DFT results

With PBEsol, we obtain for the neutral Ir_Al defect in AlIr3 [Pm-3m] (32-atom cell, Ir-rich) a ΔEf of -0.67 eV. With SevenNet-0 (machine-learned potential), we obtain for the neutral Vac_F defect in AuF4Na [I4/mcm] (24-atom cell, from the pure elements) a ΔEf of 2.29 eV. With PBE, we obtain for the neutral Cd_Zn defect in CdSeTeZn [R3m] (28-atom cell, from the pure elements) a ΔEf of 0.16 eV. Calculations on the neutral Vac_Li defect in BrLi [I4/mmm] (under +2% of biaxial strain in the (001) plane, 32-atom cell, Br-rich) with PBE yield a ΔEf of 0.75 eV.